Calculated properties

Compound & System & Theory & Remark & Layer-resolved ECoN averaged over both slab faces, cation layer 2 from the surface \\
\hline
unsupported (112) nanosheet comprising 10 cationic layers of t-HfO$_2$ (P42/nmc) & 3.6 x 3.6 x 5.2 Å reference cell for hkl, uncovered surfaces & r2SCAN+rVV10 & not checked against measurements; it may have no barrier to the lower form; only metastable & 5.9 \\